First-principles data

Calculations on a neutral Ag interstitial in Au12AgZn3 in P4/mmm (32-atom cell, from the pure elements) with DFT (PBEsol) yield an E<sub>f</sub> of 2.60 eV.